DFT results

Compound & System & Method & Remark & Zr(film)–Al(electrode) contacts per unit interface area [per nm²] & Minimum Zr(film)–Al(electrode) interatomic distance d_min [Å] & Average Zr(film)–Al(electrode) contact distance [Å] & Hf(film)–Al(electrode) contacts per unit interface area [per nm²] & Minimum Hf(film)–Al(electrode) interatomic distance d_min [Å] & Average Hf(film)–Al(electrode) contact distance [Å] \\
\hline
short-circuited RuAl(110)/Hf₀.₅Zr₀.₅O₂(001)/RuAl(110) capacitor with a ferroelectric Pca2_1 film & 8 cation planes thick, ordered alloy, CsCl-type RuAl strained to fit the film, abrupt single-domain model, polarization counted from cubic fluorite, with 1/2 O removed for each outermost cation at its top interface, polarized toward the top interface, at the interface that the polarization points away from & r2SCAN+rVV10 & not checked against measurements & 2.5 & 2.96 & 2.98 & 5.0 & 3.08 & 3.23 \\